Computed values

DFT (r2SCAN) run on tantalum metal [Im3̄m, no. 229], dilute solid solution of antimony finished: Ta-site substitutional solution enthalpy of Sb = -0.46 eV, solution energy of Sb on the Ta site at saturation = 0.67 eV, change in supercell volume on replacing one tantalum atom with antimony = 2.4 Å^3
DFT (r2SCAN) run on hexagonal tantalum diboride, dilute solid solution of antimony finished: Ta-site substitutional solution enthalpy of Sb = 6.35 eV, solution energy of Sb on the Ta site at saturation = 6.35 eV, change in supercell volume on replacing one tantalum atom with antimony = 8.2 Å^3